Simulation summary

According to LDA+U, a 2D form of TiCrI₆ [R3, rhombohedral] (3 layers) has a magnetization M of 0.50 μ_B/atom.

At the hybrid DFT (HSE06) level, a sheet of Na2ReI3Br3 shows a magnetization M of 0.33 μ_B/atom.

At the r2SCAN+rVV10 level, the CrTaO₄(1 1 0) surface [I4₁md, tetragonal] (7.0 Å film) shows a magnetization M of 0.50 μ_B/atom.

According to RPBE, a (110)-oriented slab of HfNiSi (about 10 Å thick (on the ordered crystal's own axes), with V for the outermost Hf) has a magnetization M of 0.15 μ_B/atom.

At the vdW-DF2 level, the TiFeS₂(101̄0) surface [P3̄m1, trigonal] (5.8 Å film) (remark: doubtful) shows a magnetization M of 0.54 μ_B/atom.

According to DFT (r2SCAN), the Mn₃Sn(0001) surface [P6₃/mmc, hexagonal] (6.4 Å film) has a magnetization M of 2.47 μ_B/atom.

According to DFT (r2SCAN), the orthorhombic GdScO₃(0 0 1) surface (10.9 Å film) has a magnetization M of 1.40 μ_B/atom.

According to revPBE, VCrTe3 [R-3] has a magnetization M of 1.01 μ_B/atom.

At the DFT (PBE) level, the (100) surface of MnFeNi2 [I-4m2] (5.3 Å film) shows a magnetization M of 1.96 μ_B/atom.

According to DFT (PBEsol), the Co₃Pd₂(1 1 0) surface [I4/mmm, tetragonal] (7.4 Å film) has a magnetization M of 1.24 μ_B/atom.

At the DFT (PBE) level, gamma′-Co₄N shows a magnetization M of 1.26 μ_B/atom.

According to WC, hcp Co [P6₃/mmc, hexagonal] has a magnetization M of 1.58 μ_B/atom. Experimentally, Co (P63/mmc) has a saturation moment per atom of 1.72 μB (from saturation magnetisation).

According to DFT (LDA), a 2D form of CrPS₄ [C2/m, monoclinic] (1 layer) has a magnetization M of 0.50 μ_B/atom.

At the PBE+D3(BJ) level, a 2D form of CoSO [P3m1, trigonal] (1 layer) shows a magnetization M of 0.33 μ_B/atom.

According to DFT (PBEsol), the FeCoB(1 1 0) surface [Fmmm, orthorhombic] (5.4 Å film) has a magnetization M of 1.07 μ_B/atom.

According to DFT (PBEsol), the SrCuFeO₃(0 1 0) surface [Amm2, orthorhombic] (5.9 Å film) has a magnetization M of 0.61 μ_B/atom.